Crystal  Case  Theory  Remark  Result
hydrogen interstitial close to the amorphous HfO$_{2}$/amorphous Al$_{2}$O$_{3}$ interface  amorphous HfO$_{2}$ layer, 2.7 Å away from interface 1, bonded to 1 oxygen when the charge is +1 and to 2 hafnium when it is -1  TASK  one site in one model; a metastable level in HSE06; the H stays a proton, with its electrons on the stack's own atoms; the same calculation in HSE06 missed its lab check  transition level above valence band of amorphous HfO2 (0/-1) 1.27 eV
O vacancy with added Cl near the amorphous HfO$_{2}$/amorphous SiO$_{2}$ interface  2.7 Å into the a-HfO$_{2}$ from interface 1  HISS  one site in one model; the glass itself may hold the carrier; the same calculation in HSE06 missed its lab check  transition level above valence band of amorphous HfO2 (0/-1) 5.59 eV; transition level above valence band of amorphous HfO2 (-1/-3) 5.84 eV